{"compound": "orthorhombic Rb2Pd3S4", "space_group": "Fddd, no. 70", "method": "r2SCAN+rVV10", "computed band gap [eV]": 1.44}
{"compound": "tetragonal AgBI4", "space_group": "P-42c, no. 112", "method": "HSE06", "computed band gap [eV]": 3.55}
{"compound": "tetragonal CsRb2P7", "space_group": "P4_1, no. 76", "method": "HSE06", "computed band gap [eV]": 3.00}
{"compound": "orthorhombic MgCr2O7", "space_group": "Ama2, no. 40", "method": "GGA-PBE", "computed band gap [eV]": 2.49}
{"compound": "Cs3HgCl5", "space_group": "I4/mcm", "method": "HSE06", "computed band gap [eV]": 4.05}
{"compound": "LuHfHO3", "space_group": "P21", "method": "HSE06", "computed band gap [eV]": 5.17}
{"compound": "orthorhombic AlP", "space_group": "Aem2, no. 39", "expt.": "AlP (F-43m): band gap 2.5 eV (0 K)", "method": "r²SCAN", "computed band gap [eV]": 2.40}
{"compound": "rhombohedral Rb3AgSe2", "space_group": "R-3c, no. 167", "method": "r²SCAN", "computed band gap [eV]": 2.30}